According to rev-vdW-DF2, the band of the bend of CH bonded to two C (the 7th highest in wavenumber of 7 such; one mode per cell) at the reacting site after the step Si-H* + CoCp2 → Si-C5H5* + CoH(C5H5) on H/Si(100)-(2×1) at 1 ML coverage (one H on each dimerized Si) (A_cell = 1.2 nm²) (remark: not checked against measurements; the product may have lower forms) has an infrared intensity (per cell, field normal to the surface) of 1.2 km/mol.
At the PBEsol level, the band of the antisymmetric Si-C stretch of CH3 bonded to Si (mixed with the rock of CH3 bonded to Si; skeletal bend at Si bonded to two C, N and O; one mode per cell) at the reacting site after the step O-H* + SiMe3(NEt2) → O-SiMe2(NEt2)* + CH4 on amorphous SiO2 with 4.1 OH per nm² (1.5 nm² cell) (remark: not checked against measurements; one small patch, and a learned potential made the glass; the product may have lower forms; rough, from few k-points) shows an infrared intensity (per cell, summed over both in-plane directions) of 170 km/mol.